Formula, System, Theory, Remark, log₁₀(p/bar) of the gas at 25 °C, log₁₀(p/bar) of the gas at 100 °C, log₁₀(p/bar) of the gas at 400 °C
one additional O atom incorporated in an amorphous W50Si20N30 matrix, "mean over cells, most stable site half filled in equilibrium with ideal triplet O2 gas", r2SCAN, not checked against measurements; a learned potential made the glass, -99.9, -77.9, -38.8